Calculated properties

With PBE+U, we obtain for triclinic Co2O3Tl in P-1, triclinic a net moment of 0.83 μB per atom.
With r²SCAN, we obtain for Zr3Rh2Ga4 in P-6 (at 8 GPa) a lattice constant a of 6.836 Å, a lattice constant c of 3.636 Å, a density of 8.557 g/cm³, a mean distance to the nearest neighbour of 2.610 Å, a shortest distance from Zr to its first shell of neighbours of 2.736 Å and a longest distance from Zr to its first shell of neighbours of 3.044 Å.
Calculations on monoclinic HfN3V2 in P2_1/m, monoclinic with rev-vdW-DF2 (remark: doubtful: it includes the strain energy of another functional's geometry) yield an energy of formation of -1.43 eV per atom.
Calculations on orthorhombic C4MoSi3 in Amm2, orthorhombic (pressure: 6 GPa) with PET-OMAD-S (machine-learned potential) yield a volume of 10.7 Å³ per atom.
With LDA, we obtain for KB2AsO6 in R-3 (on the lattice of KB2SbO6) a calculated smallest direct gap of 3.385 eV.
With r²SCAN+rVV10, we obtain for trigonal Ba2Fe3O9Sr in P-3m1, trigonal a density of states within about 0.4 eV of the Fermi level of 0.158 states/eV per atom, a spin polarisation near the Fermi level of 31.19 % and a largest spin moment on one atom of 3.402 μB.
Calculations on hexagonal ClNPd2 in P-6m2, hexagonal with SevenNet-l3i5 (machine-learned potential) (remark: doubtful: it includes the strain energy of another functional's geometry) yield an energy of formation of 0.77 eV per atom.
With HSE06@PBE, we obtain for trigonal ordered ZnS0.5Se0.25Te0.25 in P3m1, trigonal a calculated smallest direct gap of 1.109 eV.
Calculations on rhombohedral Hf4N3 in R-3m, rhombohedral ((0001) biaxial strain, ε = +1.5%) with GGA-PBEsol yield a volume of 13.2 Å³ per atom.
Calculations on tetragonal La2Pt4Si3Ta in P-4m2, tetragonal with PET-OMat-S (machine-learned potential) yield an energy of formation of -1.00 eV per atom.
Calculations on orthorhombic AgCsSe2Zn in Cmme, orthorhombic with GGA-PBEsol yield a mean electron mass of 0.25 electron masses.
Calculations on monoclinic Cu6Ni in C2/m, monoclinic (ε_[010] = -1.5%, uniaxial) with r²SCAN+rVV10 yield a volume of 11.1 Å³ per atom.